The initial uptake of MoCl5 after the inhibitor C6H6 (100 Pa; a layer with a one-molecule gap in each cell wherever it stays) on bare Mo(110) versus amorphous SiO2 with 4.1 OH per nm² (precursor at 10 Pa) was studied in transition-state theory on rev-vdW-DF2//r2SCAN+rVV10 (no better than guessing on published processes) (remark: this method missed its lab check on sticking probabilities; first steps on ideal surfaces, not a film's selectivity; one patch of a glass that a learned potential made; the slab has a lower form; this approach missed its lab check on selectivity; uptake on Mo(110) may be too high; uptake on SiO2 may be too low), where its log10 of the uptake rate on Mo(110) over that on SiO2 (250 °C) equals 2.0, its log10 of the uptake rate on Mo(110) over that on SiO2 (400 °C) equals 2.5 and its log10 of the uptake rate on Mo(110) over that on SiO2 (550 °C) equals 2.8.